Task: estimate the HSE06 hybrid DFT result for the Sc2In2S(11-20) surface [R-3m, #166] (7.0 Å film).
Answer: work function φ 3.31 eV

Q: What does r2SCAN meta-GGA give for the Ir2Si(010) surface [Pnma, #62] (8.0 Å film)?
A: The γ_surf is 2.43 J/m^2.

Task: estimate the r2SCAN meta-GGA result for C incorporated on the N sublattice (C_{N}) (site 2 of 3) in Ga2AlN3 [Cc, #9] (1 in 24).
Answer: total spin magnetic moment of the cell 1 Bohr magnetons and largest local spin magnetic moment μ_spin 0.416 Bohr magnetons

Q: What does HSE06+D3 give for AsO2 [Pnma, #62]?
A: The computed energy gap is 5.49 eV.

Q: What does HSE06 hybrid DFT give for S incorporated on the O sublattice (S_{O}) in cubic antiperovskite K3OBr (12.5% S)?
A: The unit cell dimension a is 5.324 Å, the doped-site bond distance d_avg, averaged over the 6 nearest neighbours is 2.879 Å and the change in cell volume per atom is 6.011 %.

Q: What does DFT-LDA give for ordered Ge0.125Si0.875 [C2/m, #12]?
A: The density of states N(E) averaged over approximately E_F ± 0.4 eV is 0.459 states/eV per atom.

Q: What does r2SCAN+D4 give for In2Ga6Se7S [Cm, #8]?
A: The computed energy gap is 1.32 eV.

Task: estimate the AM05 result for a neutral As antisite on the S site (As_{S}) in LaAsS [Pnma, #62] (48-atom cell).
Answer: total spin magnetic moment of the cell 1 Bohr magnetons and largest local spin magnetic moment μ_spin 0.366 Bohr magnetons

Q: What does DFT-LDA give for the (10-10) surface of YNi2Ge [P63/mmc] (3.5 Å film)?
A: The work function φ is 3.48 eV.

Task: estimate the r2SCAN meta-GGA result for Mo incorporated on the Cr sublattice (Mo_{Cr}) in CrPt5 [Amm2, #38] (1 in 6).
Answer: density of states N(E) averaged over approximately E_F ± 0.4 eV 1.189 states/eV per atom, spin polarisation of the electronic states near the Fermi level 6.70 %, total spin magnetic moment of the cell 3.243 Bohr magnetons and largest local spin magnetic moment μ_spin 3.295 Bohr magnetons

Task: estimate the r2SCAN+D3(BJ) result for Sr2OPo [P4/nmm].
Answer: hole effective mass (harmonic mean over directions) 0.639 m0

Q: What does r2SCAN meta-GGA give for Y2In4O9 [Cm]?
A: The density is 6.738 g cm⁻³, the mean nearest-neighbour distance is 2.155 Å, the unit cell dimension a is 13.88 Å, the length of lattice vector b is 3.367 Å, the lattice parameter c is 8.424 Å and the conventional unit cell angle β is 102.1 deg.

Task: estimate the r2SCAN meta-GGA result for the V3Se4(010) surface [C2/m, #12] (8.3 Å film) (remark: not the ground state; doubtful: this method may have relaxed the cell to another structure than the given one).
Answer: γ_surf 0.87 J/m^2

Task: estimate the DFT-LDA result for a free-standing 2D crystal of MnSnSe4 [C2/m, #12] (2 layers).
Answer: density of states N(E) averaged over approximately E_F ± 0.2 eV 0.366 states/eV per atom, spin polarisation of the electronic states near the Fermi level -2.50 % and largest local spin magnetic moment μ_spin 2.734 Bohr magnetons

Q: What does MS-B86bl give for a (100) slab of Na3CrO4 (about 10 Å thick (on the ordered crystal's own axes))?
A: The magnetization M is 0.12 μB/atom.

Task: estimate the DFT (PBEsol) result for H2ZnSO5 [C2/c].
Answer: computed maximum gap around the Fermi energy 4.566 eV and computed energy separation between the highest filled and lowest empty states 4.566 eV